DFT results

fluorinated monoclinic HfO2(-111), with 18.3 F per nm², surface F atom (bonded to 2 Hf; 0.3 Å below the adsorbate-free surface's top heavy atom; one of 2 alike) beside intact adsorbed acetylacetone (enol), coverage 0.76 per nm² by HSE06 ΔSCF on r2SCAN+rVV10 geometries (remark: its lab check passed, but had no case like this; the surface is metastable, as it has a lower form; a bond of the surface opens) -> core-level F 1s binding energy (from the vacuum level of the adsorbate-free surface, calibrated to one measured line) 692.12 eV
bare monoclinic ZrO2(-111), F atom (bonded to 2 Zr of the surface) of reacted F2 (split into 2 × F (on Zr)), coverage 0.75 per nm² by r2SCAN ΔSCF on r2SCAN+rVV10 geometries (remark: its lab check passed, but had no case like this; other products may be lower) -> core-level F 1s binding energy (from the vacuum level of the adsorbate-free surface, calibrated to one measured line) 689.71 eV
Mo(110) slab with a p(2×1) array of O adatoms in threefold-coordinated hollows (½ monolayer), F atom (bonded to 2 Mo of the surface; F-surface Mo 2.09 to 2.12 Å; one of 2 alike) of reacted NF3 (split into N (on Mo) and 3 × F (on Mo)), coverage 0.89 per nm² by r2SCAN ΔSCF on r2SCAN+rVV10 geometries (remark: its lab check passed, but had no case like this; other products may be lower) -> core-level F 1s binding energy (from the Fermi level, calibrated to one measured line) 683.79 eV
clean (100) surface of MgO, F atom (bonded to W, and to Mg of the surface; one of 4 alike) of intact adsorbed WF6, coverage 0.71 per nm² by PBEsol ΔSCF on r2SCAN+rVV10 geometries (remark: its lab check passed, but had no case like this; a bond of the surface opens; less sure, as electrons probably drifted into a level that the hole pulls down) -> core-level F 1s binding energy (from the vacuum level of the adsorbate-free surface, calibrated to one measured line) 690.47 eV